Computed values

ThN (thorium mononitride), (001) slab, thickness of about 13 Å, with substitution of the outermost Th by Ti by PBEsol => mean nearest-neighbor separation 2.188 angstrom, separation of the outermost nuclei along the surface normal 9.567 angstrom, dNN between a substituted site and the rest of the film 1.942 angstrom
Nb2RuSi2 (100) (#127), slab thickness = 9.1 Å by r2SCAN => mean nearest-neighbor separation 2.491 angstrom, slab thickness between the outermost nuclei 8.138 angstrom, min. internuclear distance 2.331 angstrom
Ge4Ni2Zr3 (010) (#12), slab thickness = 8.0 Å by r2SCAN => mean nearest-neighbor separation 2.459 angstrom, slab thickness between the outermost nuclei 6.308 angstrom, min. internuclear distance 2.255 angstrom
Bi2Sb2Te3 (11-20) (#166), slab thickness = 8.7 Å by r2SCAN => mean nearest-neighbor separation 2.891 angstrom, slab thickness between the outermost nuclei 6.481 angstrom, min. internuclear distance 2.733 angstrom
KLiS (P4/nmm), (100) surface, 17.1 Å film by HSE06 => mean nearest-neighbor separation 2.672 angstrom, slab thickness between the outermost nuclei 15.24 angstrom, min. internuclear distance 2.348 angstrom
LaNiS3Sc (010) (#11), slab thickness = 7.5 Å by r2SCAN => mean nearest-neighbor separation 2.390 angstrom, slab thickness between the outermost nuclei 6.590 angstrom, min. internuclear distance 2.198 angstrom
MgO6Sc2Sn (10-10) (#164), slab thickness = 8.7 Å by HSE06 => mean nearest-neighbor separation 1.990 angstrom, slab thickness between the outermost nuclei 7.559 angstrom, min. internuclear distance 1.831 angstrom
NiTaTe2 (#53), two-dimensional crystal, 1L by r²SCAN+D3(BJ) => mean nearest-neighbor separation 2.557 angstrom, separation of the outermost nuclei along the surface normal 4.660 angstrom, lattice parameter a 6.214 angstrom, unit-cell parameter b 7.875 angstrom
Co4Pt3 (100) (#139), slab thickness = 4.0 Å by r2SCAN => mean nearest-neighbor separation 2.416 angstrom, slab thickness between the outermost nuclei 3.529 angstrom, min. internuclear distance 2.174 angstrom
As2CsRh2 (101) (#139), slab thickness = 11.5 Å by r2SCAN => mean nearest-neighbor separation 2.640 angstrom, slab thickness between the outermost nuclei 10.62 angstrom, min. internuclear distance 2.344 angstrom
As3B2In2Sb (010) (#8), slab thickness = 7.4 Å by r2SCAN => mean nearest-neighbor separation 2.234 angstrom, slab thickness between the outermost nuclei 6.527 angstrom, min. internuclear distance 2.015 angstrom
AlCu2Pt (010) (#12), slab thickness = 8.3 Å by r2SCAN => mean nearest-neighbor separation 2.487 angstrom, slab thickness between the outermost nuclei 6.876 angstrom, min. internuclear distance 2.434 angstrom
CoTi2, (001) slab, t_film ≈ 10 Å, surface ∥ parent {100}_cubic, outermost Ti → V by PBEsol => mean nearest-neighbor separation 2.503 angstrom, separation of the outermost nuclei along the surface normal 7.498 angstrom, dNN between a substituted site and the rest of the film 2.452 angstrom
GaIn8Sn6 (10-11) (#148), slab thickness = 13.6 Å by PBEsol => mean nearest-neighbor separation 3.037 angstrom, slab thickness between the outermost nuclei 12.28 angstrom, min. internuclear distance 2.828 angstrom
AsFe3 (111) (#221), slab thickness = 8.3 Å by PBEsol => mean nearest-neighbor separation 2.486 angstrom, slab thickness between the outermost nuclei 6.603 angstrom, min. internuclear distance 2.468 angstrom
MoN3Y (001) (#15), slab thickness = 5.8 Å by r2SCAN => mean nearest-neighbor separation 1.924 angstrom, slab thickness between the outermost nuclei 4.633 angstrom, min. internuclear distance 1.733 angstrom
SrCaAuAg, (110) film, about 8 Å thick, with Zn for the outermost Ag by PBEsol => mean nearest-neighbor separation 3.095 angstrom, separation of the outermost nuclei along the surface normal 5.542 angstrom, dNN between a substituted site and the rest of the film 3.081 angstrom
Ga2OY4 (100) (#139), slab thickness = 6.7 Å by r2SCAN => mean nearest-neighbor separation 2.618 angstrom, slab thickness between the outermost nuclei 4.968 angstrom, min. internuclear distance 2.266 angstrom
Fe8Co2Si (C2/m), (100) surface, 20.6 Å film by PBEsol => mean nearest-neighbor separation 2.395 angstrom, slab thickness between the outermost nuclei 19.66 angstrom, min. internuclear distance 2.323 angstrom
PdCu3 (I4/mmm), (100) surface, 3.7 Å film by r2SCAN => mean nearest-neighbor separation 2.492 angstrom, slab thickness between the outermost nuclei 2.005 angstrom, min. internuclear distance 2.476 angstrom
TaN (tantalum mononitride) (#109), (110) slab, slab thickness = 13.3 Å by HSE06 => mean nearest-neighbor separation 2.156 angstrom, slab thickness between the outermost nuclei 12.20 angstrom, min. internuclear distance 2.084 angstrom
AlCsSe2 (001) (#15), slab thickness = 22.2 Å by HSE06 => mean nearest-neighbor separation 2.715 angstrom, slab thickness between the outermost nuclei 21.29 angstrom, min. internuclear distance 2.212 angstrom
Al5CoPd4 (101) (#123), slab thickness = 11.6 Å by PBEsol => mean nearest-neighbor separation 2.519 angstrom, slab thickness between the outermost nuclei 11.00 angstrom, min. internuclear distance 2.334 angstrom
Al4Ge2La2Ni (101) (#139), slab thickness = 16.6 Å by r2SCAN => mean nearest-neighbor separation 2.650 angstrom, slab thickness between the outermost nuclei 15.68 angstrom, min. internuclear distance 2.359 angstrom